| Compound | Space group | Method | Result |
|---|---|---|---|
| KSnGeH | P3m1 | hybrid DFT (HSE06) | calculated least direct gap 0.98 eV; density 3.75 g/cm³; energy above competing phases 3 meV/atom |
| MgCN2 (magnesium cyanamide) | P63/mmc, hexagonal | hybrid DFT (HSE06) | calculated least direct gap 5.45 eV; density 2.45 g/cm³; energy above competing phases -266 meV/atom |
| NaNiF3 | Pm-3m | r2SCAN+U | calculated least direct gap 5.11 eV |
| RaCd2As2 | I4/mmm, tetragonal | hybrid DFT (HSE06) | calculated least direct gap 0.60 eV |
| LiAsCl6 | R-3, rhombohedral | r2SCAN+rVV10 | calculated least direct gap 1.61 eV |
| KSnP | R3m | hybrid DFT (HSE06) | calculated least direct gap 1.57 eV |
| Hg3Sb2F12 | P-1, triclinic | hybrid DFT (HSE06) | calculated least direct gap 2.87 eV |
| RaSrAs2 | P63/mmc, hexagonal | hybrid DFT (HSE06) | calculated least direct gap 0.38 eV |